Calculated properties

Within HSE06, the (110) surface of MnGa2F6 (C2/c) (ending in MnF over 2 F, from the bulk band edges) is found to have an ionization energy of 7.04 eV.
The (110) surface of Al2BiSb (I-42d) (ending in Al2BiSb over Al2BiSb, from the bulk band edges) was studied in r²SCAN+rVV10, where its ionization energy equals 4.77 eV.
The (10-10) surface of SbB2O4F (P32) (ending in F over O and SbB, from the bulk band edges) was studied in HSE06, where its ionization energy equals 8.58 eV.
the Ca2TaN3 (110) surface (Cmc21) (N termination above CaTaN, from the bulk band edges) was studied in HSE06, where its ionization energy equals 4.50 eV.
Within r2SCAN, the IrP3O9 (01-1) surface (P-1) (O termination above P, from the bulk band edges) is found to have an ionization energy of 7.59 eV.
Within HSE06, the Mn4B2S6O25 (10-11) surface (P-3) (O (out of MnO3) termination above a half-occupied layer of O, S, MnO2 (out of MnO3) and O, from the bulk band edges) is found to have an ionization energy of 8.83 eV.
the LiSr4Si4N8F (110) surface (P4nc) (a half-occupied layer of N termination above Si, from the bulk band edges) was studied in r2SCAN, where its ionization energy equals 4.13 eV.
Within r2SCAN, the Cu2HgO4 (105) surface (I41/amd) (O termination above HgO (out of HgO3), 2 Cu (out of 3 Cu) and HgO3, from the bulk band edges) is found to have an ionization energy of 6.46 eV.
the Cu4TiSe4 (101) surface (I-42m) (a half-occupied layer of Cu termination above Se, Cu, Se and CuTi, from the bulk band edges) was studied in HSE06, where its ionization energy equals 5.30 eV.
Within r2SCAN, the Sc2SeS2 (103) surface (Immm) (S termination above Sc2Se, from the bulk band edges) is found to have an ionization energy of 5.82 eV.
Within HSE06, the ZrGe2O6 (110) surface (C2/c) (GeO2 termination above O, from the bulk band edges) is found to have an ionization energy of 9.17 eV.
The (001) surface of Ba2LaInSe4 (P2/m) (ending in half a plane of BaIn over 2 Se, from the bulk band edges) was studied in r²SCAN+rVV10, where its ionization energy equals 2.59 eV.